DFT results

Task: estimate the DFT (r2SCAN) result for tetragonal Al₃Ru₈Ge₄Si₃ (space group #129).
Answer: mass density 8.49 g/cm³, decomposition energy ΔEd (compound minus competing phases) 31 meV/atom, cohesive energy per atom 5.61 eV per atom and DOS at EF 0.18 per eV per atom

Task: estimate the DFT (r2SCAN) result for trigonal hafnium mercury boride Hf₃Hg₄B₄ (space group #164).
Answer: magnetization M 0.0 Bohr magnetons per atom

Task: estimate the PET-MAD, on structures that it relaxed and DFT didn't result for a (1015)-oriented surface of tetragonal Co₄Ni₃Pt₈ intermetallic (space group #139) (remark: on (1 0 15), O next to Co, H to Pt).
Answer: dissociative adsorption barrier of gas-phase H₂O (MLIP, on MLIP-relaxed structures) 0.03 eV, activation energy for H₂O* dissociation (ML potential energies and geometries) 0.72 eV and ETS for H₂O dissociation (relaxed and evaluated with an ML potential) 0.03 eV

Task: estimate the DFT (r2SCAN) result for triclinic ordered CaGe₀.₇₅Si₀.₂₅B₂O₆ (space group #2).
Answer: B0 145 GPa

Q: What does DFT (r2SCAN) give for FeCo11 (space group P-62m)?
A: The mass density is 9.08 g/cm³, the decomposition energy ΔEd (compound minus competing phases) is 74 meV/atom, the cohesive energy per atom is 4.68 eV per atom and the DOS at EF is 0.77 per eV per atom.

Q: What does hybrid DFT (HSE06) give for IrAsTe (space group P213)?
A: The computed VBM–CBM gap is 1.4 eV.

Q: What does DFT (r2SCAN) give for ilmenite AgSbO3 (space group R-3)?
A: The formation enthalpy is -1.1 eV per atom.

Q: What does hybrid DFT (HSE06) give for orthorhombic magnesium orthosilicate (Mg₂SiO₄) (space group #74)?
A: The formation enthalpy is -2.9 eV per atom.
As measured, Mg2SiO4 (Pnma) has a formation enthalpy of -2174 kJ/mol (298 K).